Simulation summary

α-cristobalite SiO$_2$(101) surface with 4.9 single silanol groups per nm², band of the Si-O stretch of O bonded to Hf and Si (mixed with the Hf-O stretch of O bonded to Hf and Si; one mode per cell) at the reacting site after the step O-HfBr3* + H2S → O-HfBr2(SH)* + HBr (earlier: HfBr4 binds at O-H and loses Br as HBr), cell area 1.6 nm² | GGA-PBEsol (remark: the product may have lower forms) | mean length of the stretching bonds: 1.627 Å